compound & symmetry & case & theory & remark & lattice contribution to the thermal conductivity at 300 K with 1 × 10¹⁷ defects per cm³ [W/mK] & lattice thermal conductivity κ$_{L}$ (300 K, 1e18 defects/cm³) [W/mK] & lattice heat conductivity for 1 × 10¹⁹ defects per cubic centimeter at 300 K [W/mK] & lattice thermal conductivity at 300 K for a defect concentration of 1 × 10²⁰ cm⁻³ [W/mK] \\
\hline
3C-SiC & No. 216 & erbium dopant on a carbon site, q = +3, off-site relaxation to a geometry resembling Er_i + neighboring vacancy, w/o free-carrier scattering & r2SCAN + T-matrix and Boltzmann transport & this method missed its lab check on dopants that give free carriers; the defect's scattering is probably a little low; may not be converged in the phonon mesh & 500 & 465 & 323 & 119 \\